Within PBEsol on r2SCAN geometries, rhenium in place of an tungsten atom in amorphous W36Si14N50 (averaged over sites) (remark: not checked against measurements; a learned potential made the glass; the electronic state varies in some hops; sites were chosen for an easy hop of the host's atom) is found to have a barrier to jump into a neighbouring W vacancy of 1.50 eV.
Within PBEsol on r2SCAN geometries, boron in place of an tungsten atom in amorphous W36Si14N50 (averaged over sites) (remark: not checked against measurements; a learned potential made the glass; some hops don't start from their lowest state; sites were chosen for an easy hop of the host's atom) is found to have a barrier to jump into a neighbouring W vacancy of 1.32 eV.
lanthanum in place of an tungsten atom in amorphous WSi2 (averaged over sites) was studied in RPBE on r2SCAN geometries (remark: not checked against measurements; a learned potential made the glass; only 2 sites gave a value; sites were chosen for an easy hop of the host's atom), where its barrier to jump into a neighbouring W vacancy equals 0.97 eV.